Simulation summary

SrGa4O7 (space group C2/c), neutral O monovacancy, Wyckoff site 8f, x = 0.12, y = 0.26, z = 0.65, O-rich chemical potential | r²SCAN | defect formation energy: 4.0 eV